Calculated properties

We ran r2SCAN on Pd on Hf's site in monoclinic HfO2 in P21/c (net spin 1 μB at charge +1 and 0 μB at charge 0) (remark: one charge would lose its carrier to a band; from an extrapolated curve; such values missed their lab check) and found that its structural relaxation energy of the q = +1 state from the atomic positions of the q = 0 state is 0.58 eV and its Huang–Rhys factor S for relaxation in charge state +1 from the geometry of charge state 0 is 19.
When a Sc interstitial in Al₃Sc in Pm3̄m, No. 221 (displacing one Al atom from its lattice site) is calculated with PBEsol + dilute-defect thermodynamics (remark: not checked against measurements; may not be converged with the cell's size), the effective defect formation energy in the stoichiometric compound at low temperature is 4.54 eV.
When tetragonal Mo₅Si₃ is calculated with optB88-vdW//rev-vdW-DF2 (remark: not checked against measurements), the ΔfG at T = 200 °C within the harmonic approximation is -0.302 eV per atom, the ΔfG at T = 300 °C within the harmonic approximation is -0.302 eV per atom and the ΔfG at T = 400 °C within the harmonic approximation is -0.302 eV per atom.
When the gas-phase reaction SbMe2(SH) → SbMe2 + SH is calculated with PBE0-D3(BJ), the r(Sb-S), leaving ligand, reactant geometry is 2.434 Å, the total bond order to the leaving ligand (Wiberg-Mayer analysis) is 0.93, the relaxed force constant (1/compliance constant) of the scissile bond is 179 N/m, the QTAIM charge of the leaving ligand in the reactant is -0.45 e and the electronic bond dissociation energy without fragment relaxation is 281 kJ mol⁻¹.
We ran PBE0-D3(BJ)//ωB97X-D3(BJ) on the gas-phase reaction e + AlF₂Br → AlFBr + F⁺ + 2e (remark: not checked against measurements) and found that its thermodynamic energy threshold E_thr at 0 K is 23.74 eV.
We ran r2SCAN+rVV10 on Ruddlesden-Popper Sr2TiO4 with 1 La for Sr and 1 Al for Ti in 4 formula units (lowest arrangement found, stress-free, space group Pmm2, the ideal Ruddlesden-Popper cell's axes a ≤ b) (remark: this method missed its lab check) and found that its polar soft-mode frequency ωSM along a is 169 1/cm, its wavenumber of the soft transverse optical phonon polarised along b is 169 1/cm, its soft-mode frequency (E ∥ c) is 229 1/cm, its fractional soft-mode contribution to ε_ion along a is 0.20, its fractional soft-mode contribution to ε_ion along b is 0.20 and its soft-mode fraction of the ionic dielectric constant along c is 0.35.
We ran PBEsol ΔSCF on r2SCAN geometries on the Ge–F complex (Ge(Si)–Fᵢ) in diamond cubic Si in Fd3̄m, No. 227 (charge +1, atom: Si with 1 F at 1.75 Å, 2 Si at 2.32 Å and 1 Ge at 2.36 Å, 1.7 Å from the defect) (remark: such values missed their lab check; one k-point can split like atoms by about 0.3 eV; the frozen core may make Si's shifts 10 to 20% too large) and found that its Si 2p core-level shift relative to the perfect crystal is 1.44 eV.
When tetragonal (P42/nmc) Hf0.5Zr0.5O2 with Al on 6.25% of the cation sites and compensating vacancies on 1.56% of the O sites (clamped to the polar phase's (001) plane at +1% biaxial strain, in its own lowest orientation, one quasi-random Hf15Zr15Al2O63 cell) is calculated with PBEsol (remark: the same calculation in r2SCAN+rVV10 missed its lab check; the tetragonal cell is distorted, and is tetragonal only on average), the one third of the trace of the static dielectric tensor at fixed strain is 26.6, the static κ normal to the film at fixed strain, in-plane fourfold axis is 32.0, the lowest principal clamped static permittivity ε^S is 18.7, the intermediate principal static dielectric constant (strain-clamped) is 27.5 and the highest principal static k value at fixed strain is 33.6.